tetragonal Ga$_2$SbBi (space group I$\bar{4}$2d)
functional: AM05
calculated energy band gap: 0.00 eV